With rev-vdW-DF2, we obtain for CH₂CHCH₂ on Co/Si-terminated CoSi(100) in the presence of preadsorbed silicon (15.4 × 10¹⁴ atoms/cm²) (cell cross-section 1.17 nm^2) (remark: this method missed its lab check on clean surfaces; the surface itself rearranges; the layer rearranges into a higher form than its reference, and a lower one may exist) a formation energy (against CH4(g) and H2(g)) of 1.47 eV and a change in adsorption energy from the clean surface (positive if weaker) of -0.36 eV.
Calculations on missing oxygen atom in an amorphous InGaZnO₄ network quenched at 270 K/ps (O environment 2In + 1Ga, 4-site mean, E_F at the conduction band edge, with respect to ½O₂) with HSE06 (remark: a learned potential made the glass; not checked against measurements; some of its traps are shallow in r2SCAN, and may ionise in a larger cell) yield a formation energy (charge 0) of 3.12 eV.
Calculations on the CH₂CNC adsorbate on Ru(101̄5) with r2SCAN+rVV10//rev-vdW-DF2 (remark: the same calculation in rev-vdW-DF2 missed its lab check) yield a formation energy (against CH4(g), NH3(g) and H2(g)) of 3.63 eV.
Calculations on the O₂ interstitial in amorphous In-Zn oxide with a cation ratio of In:Zn = 5:1 (at a site beside a void where it rests at charge 0 as a triplet O2 molecule, with O bonded to In at 2.64 Å, and O bonded to In at 2.47 Å, Fermi level at the conduction band minimum, against O2 gas) with HSE06 (remark: a learned potential made the glass; not checked against measurements, and a related check on crystals missed; without dispersion; one site in one model) yield a formation energy (charge 0) of 0.96 eV and a formation energy (charge -1) of 0.39 eV.
With r2SCAN+rVV10//rev-vdW-DF2, we obtain for Rh(cyclo[CH2CH2CHCHCH2CHCHCH]) adsorbed on Rh(211) (remark: the same calculation in rev-vdW-DF2 missed its lab check; the slab's lower magnetic state isn't used) a formation energy (against Rh(s), CH4(g) and H2(g)) of 6.62 eV.
Calculations on interstitial O in amorphous In-Zn oxide (In:Zn = 2:1) (at a site where it rests at charge 0 as a peroxide ion, with O bonded to In at 2.18 Å, In at 2.28 Å, In at 2.38 Å, In at 2.59 Å, and O bonded to In at 2.23 Å, In at 2.33 Å, In at 2.49 Å, Fermi level at the conduction band minimum, against ½O2) with HSE06 (relaxed in HSE06) (remark: a learned potential made the glass; not checked against measurements, and a related check on crystals missed; one site in one model) yield a formation energy (charge 0) of 1.06 eV and a formation energy (charge -2) of -0.32 eV.
With r2SCAN+rVV10//rev-vdW-DF2, we obtain for cyclo-C(CCH)CCHCHCH_ads at the Al/Ni-terminated NiAl(110) surface (remark: the same calculation in rev-vdW-DF2 missed its lab check) a formation energy (against CH4(g) and H2(g)) of 9.96 eV.
With r2SCAN+rVV10//rev-vdW-DF2, we obtain for chain-C6 adsorbed on Al/Ir-terminated IrAl(110) (chain-C6: a chain of bare carbon atoms) (remark: the same calculation in rev-vdW-DF2 missed its lab check) a formation energy (against CH4(g) and H2(g)) of 12.52 eV.